EuCa₂SbO₆ (Pc); r2SCAN shifted to the HSE06 gap; photon energy at which the direct absorption coefficient reaches 1 μm⁻¹ 3.20 eV; theoretical onset energy in excess of the band gap Eg 0.05 eV; photon energy at which the direct absorption coefficient reaches 10 μm⁻¹ 3.26 eV; α at 589 nm (direct transitions only) 0.00 per μm; ideal PCE at 0.5 μm absorber thickness (direct transitions only) 2.7 %
Rb3V2Cl9 (P63/mmc); r2SCAN+U+rVV10; in-plane (ab) electron effective mass 2.4 m0; electron effective mass along [001] 1.9 m0